Calculations on the (010) surface of TlCdSb in Pnma (7.4 Å film) with DFT-HSE06 yield a theoretical band gap of 0.49 eV.

With vdW-DF2, we obtain for HgCd$_5$Mg$_2$S$_8$ in Fmm2 an electron effective mass of 0.13 electron masses.

With r2SCAN+rVV10, we obtain for a free-standing 2D crystal of SnKFI$_2$ in P2$_1$/m (2L) a hole mass (harmonic mean over directions) of 0.812 m_e.

Calculations on a $\mathrm{Pd_{Au}}$ center (site 3 of 3) in AlGa$_3$Au$_4$Sr$_2$ in C222 (1-in-12 replacement) with DFT-HSE06 yield a substitution energy of -0.46 eV.